Simulation summary

According to r2SCAN+rVV10, ZrO2:(Ge,Ti) in the polar Pca2₁ phase, on 6.25% and 6.25% of cation sites respectively (stress-free, one quasi-random Zr28Ge2Ti2O64 cell, single domain, axis 1 the long one and 3 along the polarization as counted from fluorite) (remark: not checked against measurements; the polar phase is strongly distorted) has a d33,f (clamped film, along c) of -6.39 pm/V. According to HSE06, vacancy-compensated 12.5 cation% Al-doped ZrO2 in the polar Pca21 structure (3.12% of O sites vacant, dopants grouped on neighbouring cation sites) (stress-free, Zr28Al4O62 cell, single domain, axis 1 the long one and 3 along the polarization as counted from fluorite) (remark: not checked against measurements) has a d33,f (clamped film, along c) of -8.08 pm/V. According to r2SCAN, Pca2₁ HfO2 with 6.25% Lu on cation sites, compensated by vacancies on 1.56% of O sites ((001) film at -2% biaxial strain, one quasi-random Hf30Lu2O63 cell, single domain, axis 1 the long one and 3 along the polarization as counted from fluorite) (remark: not checked against measurements) has an effective piezoelectric coefficient d33,f of a clamped film along the film normal of -1.36 pm/V.